First-principles data

1. wz-GaN:Li,Si with 8.33% Li and 16.7% Si as percentages of all cation sites, σ = 0, monodomain, single SQS configuration, Ga$_{36}$Si$_8$Li$_4$N$_{48}$: DFT-PBEsol (remark: the same calculation in r2SCAN+rVV10 missed its lab check) piezoelectric coefficient d$_{33}$ 2.8 pm/V, piezoelectric coefficient d$_{31}$ -1.4 pm/V, piezoelectric coefficient d$_{15}$ -3.1 pm/V, clamped-film piezoelectric coefficient d33,f along c 2.16 pm/V
2. polar orthorhombic (Pca21) Hf0.5Zr0.5O2 with C on 6.25% of the cation sites, stress-free, one quasi-random Hf15Zr15C2O64 cell, single domain, axis 1 the long one and 3 along the polarization as counted from fluorite: DFT (r2SCAN) (remark: not checked against measurements) piezoelectric coefficient d$_{33}$ -0.1 pm/V, piezoelectric coefficient d$_{31}$ -3.9 pm/V, piezoelectric coefficient d$_{32}$ -2.0 pm/V, piezoelectric coefficient d$_{15}$ -3.5 pm/V, piezoelectric coefficient d$_{24}$ 6.3 pm/V, clamped-film piezoelectric coefficient d33,f along c -1.89 pm/V